Simulation summary

HISS run on PdPtAuTa in I-4m2 finished: calculated band gap = 0.0 eV